Computed values

Task: estimate the r²SCAN result for a (101) film of TaRu5Si4 (about 9 Å thick (on the ordered crystal's own axes)).
Answer: DOS near EF (about ±0.2 eV) 0.437 states/eV per atom

Q: What does r²SCAN give for the Rh-Ni compound RhNi4 in I4/mmm (remark: doubtful)?
A: The elastic stiffness constant C44 is 151.2 GPa, the Poisson's ratio from the Hill-averaged bulk and shear moduli is 0.288, the longitudinal sound speed in the polycrystalline material is 6.095 km/s, the vt (polycrystal) is 3.324 km/s and the ΘD (elastic) is 491.3 K.